Simulation summary

formula; symmetry; theory; remark; energy of mixing from VMo3Te8 and VMo3S8 in the Pm structure [meV/atom]
Mo3VTe4S4; Pm; vdW-DF-cx; doubtful: it includes the strain energy of another functional's geometry; -16.41